{"compound": "Ba₂AgSbO₆", "space_group": "I4/m, tetragonal", "system": "neutral Sb vacancy, 50 atoms per supercell", "method": "BEEF-vdW", "total spin moment ms of the cell [μB]": 3, "maximum spin magnetic moment on a single atom [μB]": 0.495}
{"compound": "Rh₃Co₄Ti", "space_group": "Pmm2, orthorhombic", "method": "DFT-r2SCAN", "remark": "doubtful", "theoretical Eg [eV]": 0.00}
{"compound": "NbAu(100)", "space_group": "Cmme, orthorhombic", "system": "thickness t = 3.6 Å", "method": "PBEsol+DMFT", "maximum long-time d-shell magnetic moment in the paramagnetic phase [μB]": 0.205, "largest instantaneous d-shell magnetic moment [μB]": 1.790, "quasiparticle mass enhancement factor m*/mb": 1.161}
{"compound": "Ba₂Zn₂Al", "space_group": "C2/m, monoclinic", "method": "MACE-MPA-0 (machine-learned potential)", "average volume per atom [Å³ per atom]": 30.2}
{"compound": "Rb3LuSc2Po6", "space_group": "C2/m", "method": "DFT-HSE06", "theoretical Eg [eV]": 1.50}
{"compound": "cobalt dicyanamide", "space_group": "Pnnm, orthorhombic", "system": "Se on the N site (next to 1 C), 1/24 substitution", "method": "DFT-PBEsol", "ΔE_sub [eV]": 1.98}
{"compound": "ZrTa3Ga2", "space_group": "Fmm2", "system": "Hf substituting for Ta (next to 4 Ga, 8 Ta and 3 Zr), 1 in 18", "method": "DFT-PBEsol", "electronic density of states near the Fermi level (within about 0.4 eV) [states/eV per atom]": 0.476}
{"compound": "Ca₅Zn₃", "space_group": "Fmmm, orthorhombic", "method": "r²SCAN+rVV10", "electronic density of states near the Fermi level (within about 0.4 eV) [states/eV per atom]": 0.811}
{"compound": "monoclinic zinc diarsenide", "method": "SCAN+rVV10", "remark": "doubtful: it includes the strain energy of another functional's geometry", "formation enthalpy [eV/atom]": -0.16, "observed": "formation enthalpy = -10 kcal/mol, or -0.145 eV/atom (298 K)"}
{"compound": "La₃Pd₂Sn₄", "space_group": "C2/m, monoclinic", "system": "Lu on the La site (8-fold site), 1/12 substitution", "method": "DFT-r2SCAN", "electronic density of states near the Fermi level (within about 0.4 eV) [states/eV per atom]": 0.511}
{"compound": "CaCu3Si4O12", "space_group": "Im-3", "method": "GAM", "average volume per atom [Å³ per atom]": 8.7}
{"compound": "KLiCu2Br4", "space_group": "I222", "system": "Na substituting for Li, 1 in 4", "method": "DFT-PBEsol", "ΔE_sub [eV]": 0.18}